Simulation summary

At the PET-OMat-S (machine-learned potential) level, RuCoIrSi₆ [I4mm] shows a formation energy of -0.40 eV/atom. At the rev-vdW-DF2 level, Ga2B2N3P [Pmm2] shows a formation energy of -0.09 eV/atom. According to SevenNet-0 (machine-learned potential), NbTaCSi [R3m] has a formation energy of -0.59 eV/atom. According to LAK, CaPt₅ [P6/mmm] (remark: doubtful: it includes the strain energy of another functional's geometry) has a formation energy of -0.60 eV/atom.